Calculated properties

## Sn in Si(001) under −1% strain exposed to Cl at Δμ_Cl = −0.27 eV
LDA results
surface free energy γ_s: 0.599 J/m^2
chemical potential at which the surface clears: -1.01 eV
distance from a phase boundary: 0.74 eV
ΔE (segregation): -0.0881 eV